DFT results

Rh(C$_{2}$H$_{5}$)F$_{5}$ adsorbed on the Rh(111) surface by rev-vdW-DF2 (remark: some starts fell apart, so it may be short-lived) -> closest F(ads)–Rh(surf) contact 1.99 Å, d(Rh–C) in the adsorbate 2.04 Å, r(C–C) within the adsorbate 1.51 Å, longest Rh-F bond length in the adsorbate 2.29 Å